Simulation summary

Formula & Symmetry & Case & Method & Result & experiment \\
\hline
Fe & Fm-3m & +3.6% shear strain between [001] and [110] & LDA & D(E) averaged from about 0.2 eV below to about 0.2 eV above E$_{F}$ 1.530 states/eV per atom; mean Fermi velocity ⟨v$_{F}$⟩ 3.926 10⁵ m/s; highest spin moment of any atom 0.000 μB; energy relative to the unstrained structure 10.36 meV per atom; shear stress τ 9.562 GPa & unstrained Fe (γ (fcc)): ordered moment 0.7 μB (for Fe, precipitates in fcc copper, 1.5-4.6 K, neutron diffraction) \\
Ge2SiC & R-3m & - & MS0 & D(E) averaged from about 0.2 eV below to about 0.2 eV above E$_{F}$ 0.157 states/eV per atom & - \\
tetragonal Ti$_{2}$Fe$_{2}$Ir$_{2}$SnAl & P$\bar{4}$m2, tetragonal & -1% uniaxial deformation along [110] & HSE06 & D(E) averaged from about 0.2 eV below to about 0.2 eV above E$_{F}$ 0.111 states/eV per atom; spin polarization around the Fermi energy 94.55 %; highest spin moment of any atom 1.080 μB; energy relative to the unstrained structure 1.255 meV per atom; uniaxial normal stress (compression negative) -2.913 GPa & - \\
Al3BN3Sb & Amm2 & - & r²SCAN & D(E) averaged from about 0.2 eV below to about 0.2 eV above E$_{F}$ 0.136 states/eV per atom & - \\